DFT results

Calculations on rutile-type ZnF2 (+3% strain along the [001] axis, no transverse cell relaxation) with LDA yield a theoretical smallest direct gap of 3.226 eV. As measured, unstrained ZnF2 (P42/mnm) has a band gap of 7.0 eV.

Calculations on ordered HgS0.5Se0.5 in P3m1 (biaxially strained by -2.25% in the (0001) plane) with PBE (remark: without LO-TO splitting) yield a highest zone-center phonon of 237 cm-1.

With PW91, we obtain for stishovite (SiO2) an energy relative to the P3221 structure of 196.9 meV/atom.

With PW91, we obtain for Zr2NO in R-3m a density of states within about 0.2 eV of the Fermi level of 0.385 states/eV per atom and a mean Fermi velocity of 7.129 10⁵ m/s.